[DFT (r2SCAN)] TlAu₃Sc₄ in No. 166, at 3 GPa (remark: without LO-TO splitting): ω_max(Γ) = 218 cm-1
[DFT (r2SCAN)] CoMnTa₄ in No. 97 (remark: without LO-TO splitting): ω_max(Γ) = 321 cm-1
[CHGNet 0.3.0 (machine-learned potential)] SnCdS₂ in No. 12, under biaxial strain of -1.2% in the (001) plane (remark: without LO-TO splitting): ω_max(Γ) = 194 cm-1
[MACE-MPA-0 (machine-learned potential)] base-centered orthorhombic (BCO) TiNi, biaxially strained by -1.5% in the (001) plane, cell otherwise fixed (remark: without LO-TO splitting): ω_max(Γ) = 227 cm-1